formula	symmetry	system	functional	nearest-neighbour distance dNN of Pt (neighbour: Se), charge 0 [Å]
2H-molybdenum diselenide	#194	Ptᵢ	DD-RSH-CAM	2.32